First-principles data

We ran rev-vdW-DF2 on Ru(0001) with adsorbed Ru(PF2)2(PF3) (remark: a ligand is bound by another atom than usual) and found that its shortest bond from adsorbate Ru to surface Ru is 2.65 Å, its shortest bond from adsorbate P to surface Ru is 2.17 Å, its longest F-P bond length within the adsorbate is 1.70 Å, its Ru-F bond length within the adsorbate is 2.25 Å and its Ru-P bond length within the adsorbate is 2.25 Å.